Computed values

Task: estimate the r²SCAN result for orthorhombic GeS₄Sc₆Si [Pmmm, orthorhombic] (1/1 superlattice).
Answer: mass per unit volume 3.676 g/cm³, mean distance to the closest neighbouring atom 2.651 Å, unit cell dimension a 3.751 Å, lattice parameter b 5.309 Å, unit cell dimension c 11.31 Å and mean Ge–neighbor distance (6 nearest neighbors) 2.658 Å

Q: What does r²SCAN give for orthorhombic Ga₄HfSc [Pmma, orthorhombic] (2/2 superlattice)?
A: The mass per unit volume is 8.080 g/cm³, the mean Sc–neighbor distance (14 nearest neighbors) is 3.015 Å and the mean Hf–neighbor distance (14 nearest neighbors) is 3.004 Å.